Computed values

wurtzite GaN (P6_3mc), Co interstitial, charge +2, spin 3/2, about C3v symmetry, nucleus: Ga with 4 N at 1.90 to 2.02 Å and 1 Co at 2.58 Å, 2.58 Å from the atom with the most spin, mean of 3 alike | PBEsol on HSE06 geometries (remark: the isotropic part lacks core polarization) | isotropic ⁶⁹Ga hyperfine coupling a -5.53 MHz | axial ⁶⁹Ga hyperfine coupling b (A∥ = a + 2b) 0.59 MHz